First-principles data

Q: What does r2SCAN give for rhombohedral Li5Ir2AlSi2 [R3m]?
A: The formation energy is -0.50 eV atom⁻¹.

Task: estimate the r²SCAN+rVV10 result for In5Sb [C2/m].
Answer: formation energy -0.02 eV atom⁻¹

Task: estimate the r2SCAN result for tetragonal RaIF [P4/nmm].
Answer: formation energy -3.14 eV atom⁻¹

Task: estimate the r2SCAN result for LiPt2CuH [P4/mmm].
Answer: formation energy -0.35 eV atom⁻¹